Simulation summary

At the HSE level, Rb3ScNp2O9 in P-3m1 shows a calculated VBM–CBM gap of 3.36 eV.